Formula  Functional  Remark  VBO (AlAs − ZnSiAs2) [eV]  CBO (AlAs − ZnSiAs2) [eV]
F-43m AlAs(110) on I-42d ZnSiAs2(110), fit 2  r²SCAN+rVV10  not checked against measurements  -0.39  -0.05